Simulation summary

HfZrO4 in Pc, N on O's site, on the O site with 2 Hf + 1 Zr neighbours at a mean 2.11 Å, net spin 1 μB at charge +2 and 0 μB at charge +1, in a metastable form at charge +2
functional: HISS
remark: the host also self-traps holes; such values missed their lab check
vertical emission energy for recombination of a valence band hole with the defect in charge state +1: 0.72 eV
Franck-Condon photoionization energy for hole release from charge +2: 3.69 eV

Ag at the Σ7 (321)[-111] symmetric tilt grain boundary in fcc Ir, substituting for Ir, 3.62 solute atoms per nm²
functional: PBEsol+SOC + Landauer transport
remark: the same calculation in r2SCAN missed its lab check on pure metals' clean boundaries; the solute changed the boundary's structure; the functionals differ widely on the added resistance; may not be converged
excess specific resistance relative to the clean boundary: -0.036 fΩ m²
Sharvin-corrected specific resistance: 0.707 fΩ m²
R̄: 57.4 %
Landauer conductance per unit area: 0.8127 ×10¹⁵ S/m²